First-principles data

r²SCAN+rVV10 predicts that triclinic C20H44N4NiO4P2S4 [P-1, No. 2] has a conduction-band effective mass at 19° from [101] of 44 m_0.